Computed values

HSE06+D3(BJ) run on niobium tetrafluoride (space group #139), 2D form, 1L finished: work function Φ = 5.64 eV